DFT results

Q: What does MACE-MPA-0 (machine-learned potential) give for TaV2Pt in Ama2, #40?
A: The shear modulus (Hill average) is 95.74 GPa, the Young's modulus (Hill average) is 251.3 GPa, the highest zone-centre vibration of the computed cell is 245.5 cm⁻¹, the energy of mixing from V3Pt and Ta3Pt in the Pm-3n structure is 8.822 meV/atom, the Poisson's ratio (Hill average) is 0.313 and the longitudinal speed of sound in a polycrystal is 5.207 km/s.

Q: What does r²SCAN+D3(BJ) give for a 2D sheet of Hf2PtSe3Te3 in Cm, #8 (1 layer) (remark: doubtful: the cells may differ in a second way, such as a distortion that only some of them made, so their differences needn't come from the stated change)?
A: The electron affinity is 4.5 eV.

Q: What does mBEEF give for the (110) surface of WMoAl2 in P4mm (6.8 Å film)?
A: The density of states within about 0.2 eV of the Fermi level is 0.652 states/eV per atom.

Q: What does HSEsol give for the point defect Ta_Lu in scheelite-type lutetium orthovanadate in I41/a, #88 (1 in 4) (remark: doubtful)?
A: The theoretical widest gap near the Fermi level is 1.907 eV.
In the lab, undoped LuVO4 (I41/amd) shows a band gap of 3.8 eV (single crystal).